When Ta migration by the vacancy mechanism in Ti2AlN (P63/mmc) (on Al's site, paired with a vacancy of Al) is calculated with RPBE on r2SCAN geometries (remark: not checked against measurements), the binding energy of the solute–vacancy pair (positive values mean binding) is 0.02 eV.
We ran r²SCAN on Ir diffusion via vacancies in TaN (P6̄m2) (substitutional on the N site, paired with V_N) (remark: not checked against measurements) and found that its binding energy of the solute–vacancy pair (positive values mean binding) is 1.41 eV.
When Cr diffusion via vacancies in Ni₂Al₃ (P3̄m1) (substitutional on the Al site, paired with V_Al) is calculated with RPBE on r2SCAN geometries (remark: not checked against measurements), the binding energy of the solute–vacancy pair (positive values mean binding) is 0.05 eV.